First-principles data

Calculations on CsRbAu2SSe (Amm2) with HSEsol yield a calculated minimum direct energy gap of 2.238 eV.

With MACE-MPA-0 (machine-learned potential), we obtain for InCoPd<sub>2</sub> (P4/mmm) a G<sub>H</sub> of 53.99 GPa, an aggregate Young's modulus Y (VRH) of 142.6 GPa, an elastic stiffness constant C<sub>11</sub> of 177.5 GPa, an elastic stiffness constant C<sub>12</sub> of 102.2 GPa, an elastic stiffness constant C<sub>13</sub> of 113.7 GPa and an elastic stiffness constant C<sub>33</sub> of 176.8 GPa.